r²SCAN run on Ca2InS4 (P-1) finished: volume = 23.6 Å³/atom
r²SCAN run on Y2RuIr (Fm-3m) (remark: metallic, and in good metals electrons carry most of the heat) finished: bulk over shear modulus = 2.22, longitudinal sound speed = 4.60 km/s, transverse sound speed = 2.44 km/s, mean sound speed = 2.73 km/s, Debye temperature = 301 K, minimum lattice thermal conductivity = 0.72 W/(m K)